We ran derived from the RPA on formation and cohesion (on r2SCAN's orbitals) on TiP2 (space group Pnma) and found that its RPA formation energy of the compound per P atom is -1.24 eV.